DFT results

Ag2CdSe2SiTe2 [C2] was studied in r²SCAN+rVV10 shifted to the HSE06 gap, where its principal index of refraction at λ = 589 nm with vibration direction 8° from c equals 3.08, its real part of the refractive index for E ∥ b at 589 nm equals 3.11 and its refractive index at 589 nm for light polarized almost perpendicular to the bc plane equals 3.26. Within r²SCAN+rVV10 shifted to the HSE06 gap, TlIn2PaCl8 [P2/m] is found to have a refractive index at 589 nm for light polarized at 23° to a of 2.03, a real part of the refractive index for E ∥ b at 589 nm of 2.34 and a principal index of refraction at λ = 589 nm with vibration direction 38° from c of 2.60. Na2BaU2S7 [I4/mmm] was studied in r²SCAN+rVV10 shifted to the HSE06 gap, where its ordinary index no at 589 nm (E ⊥ c) equals 3.74 and its c-axis refractive index at 589 nm equals 3.09. Within r²SCAN+rVV10 shifted to the HSE06 gap, PmRb2Se4Y [P2/m] is found to have an index of refraction at 589 nm for light polarized perpendicular to the ab-plane of 2.31, a real part of the refractive index for E ∥ b at 589 nm of 2.47 and a RI at 589 nm (along a) of 2.47. AsI5Rb2 [I4mm] was studied in r²SCAN+rVV10 shifted to the HSE06 gap, where its ordinary index no at 589 nm (E ⊥ c) equals 2.60 and its c-axis refractive index at 589 nm equals 2.09. Within r²SCAN+U+rVV10 shifted to the HSE06 gap, CaCs2FeI6 [C2/m] is found to have a refractive index at 589 nm for light polarized at 28° to a of 1.99, a principal refractive index at 589 nm (6° from b) of 2.00 and a principal index of refraction at λ = 589 nm with vibration direction 26° from c of 2.01. Within r²SCAN shifted to the HSE06 gap, NbO6PaSr [P-31c] is found to have an ordinary index no at 589 nm (E ⊥ c) of 2.10 and a c-axis refractive index at 589 nm of 1.89. CeNF [R-3m] was studied in r²SCAN shifted to the HSE06 gap, where its ordinary index no at 589 nm (E ⊥ c) equals 3.34 and its c-axis refractive index at 589 nm equals 3.12. Within r²SCAN+rVV10 shifted to the HSE06 gap, CoAt2 [I-42d] is found to have an ordinary index no at 589 nm (E ⊥ c) of 2.47 and a c-axis refractive index at 589 nm of 2.51. H3K2Na [P-3m1] was studied in r²SCAN shifted to the HSE06 gap, where its ordinary index no at 589 nm (E ⊥ c) equals 1.66 and its c-axis refractive index at 589 nm equals 1.65. Within r²SCAN shifted to the HSE06 gap+SOC, AgBiSnTe3 [P21/m] is found to have a real part of the refractive index for E ∥ b at 589 nm of 4.01, a refractive index at 589 nm for light polarized at 5° to a of 3.36 and a refractive index n for 589 nm light polarised almost normal to the a–b plane of 5.04. Ac3N6PaSr2 [C2/m] was studied in r²SCAN shifted to the HSE06 gap, where its principal index of refraction at λ = 589 nm with vibration direction 35° from c equals 2.76, its real part of the refractive index for E ∥ b at 589 nm equals 2.92 and its refractive index at 589 nm for light polarized at 54° to a equals 3.00. Within r²SCAN shifted to the HSE06 gap, kyanite-type Al2GeO5 is found to have an index of refraction at 589 nm for light polarized almost perpendicular to the ac-plane of 1.74, a refractive index at 589 nm for light polarized at 5° to a of 1.75 and a principal index of refraction at λ = 589 nm with vibration direction 6° from c of 1.76. Within r²SCAN shifted to the HSE06 gap, Ac3Al5SnO14 [P321] is found to have an ordinary index no at 589 nm (E ⊥ c) of 1.82 and a c-axis refractive index at 589 nm of 1.81. MgTe [P63/mmc] was studied in r²SCAN+rVV10 shifted to the HSE06 gap, where its ordinary index no at 589 nm (E ⊥ c) equals 3.06 and its c-axis refractive index at 589 nm equals 3.12. Within r²SCAN shifted to the HSE06 gap, Nb2O12Sr6Zn [C2/m] is found to have a refractive index at 589 nm for light polarized at 5° to a of 2.02, a real part of the refractive index for E ∥ b at 589 nm of 2.02 and a refractive index n for 589 nm light polarised almost normal to the a–b plane of 2.03.